According to PBEsol, Fe2GeS2Se (space group Pc) has a CBM effective mass of 1.11 m_0.